Q: What does optB88-vdW//rev-vdW-DF2 give for atomic F on O-precovered Ir(211) (11.0 O/nm²) (1.09 nm² cell) (remark: the same calculation in rev-vdW-DF2 missed its lab check on clean surfaces; the search may have missed a lower arrangement of the layer)?
A: The adsorption energy, with more negative values meaning stronger binding is -3.29 eV and the shift in adsorption energy vs. the clean surface (positive if weaker) is 0.93 eV.